formula & system & theory & remark & initial-state In 1s binding-energy shift (relative to its element's mean in the defect-free film) [eV] & initial-state In 1s binding-energy shift (relative to the same atom without the defect) [eV] \\
\hline
amorphous oxide of In and Zn in the atomic ratio 2:1 & In atom (bonded to 4 O; to 5 O without the defect; 2.06 Å from the defect) at an O vacancy (charge +2; the missing O was bonded to 2 In and 1 Zn; nearest metals In at 2.1 Å, Zn at 2.4 Å, In at 3.0 Å, Zn at 3.0 Å and In at 3.2 Å) & r2SCAN & not checked against measurements; a learned potential made the glass; includes a lasting rearrangement of the glass; without the cell's charged background, about 0.2 eV higher per unit of positive charge; with the core hole its sign may differ & 0.52 & 0.46 \\
amorphous oxide of In and Zn in the atomic ratio 5:1 & In atom (bonded to 6 O; 3.13 Å from the defect) at interstitial H (charge -1; as a hydroxyl; nearest metals Zn at 2.2 Å, In at 2.4 Å, In at 2.5 Å, In at 2.7 Å and In at 3.1 Å) & r2SCAN & not checked against measurements; a learned potential made the glass; the structure isn't a minimum in HSE06; it may ionize in a larger cell; metals trap two of the electrons, and in HSE06 such forms are almost never as stable as charge +1; includes a lasting rearrangement of the glass; without the cell's charged background, about 0.2 eV higher per unit of positive charge; with the core hole its sign may differ & -0.25 & 0.11 \\
amorphous oxide of In and Ga in the atomic ratio 2:1 & In atom (bonded to 6 O; 3.45 Å from the defect) at an O vacancy (charge 0; the missing O was bonded to 3 In; nearest metals In at 1.6 Å, In at 1.9 Å, In at 2.3 Å, In at 3.3 Å and In at 3.5 Å) & r2SCAN & not checked against measurements; a learned potential made the glass; with the core hole its sign may differ & 0.53 & -0.06 \\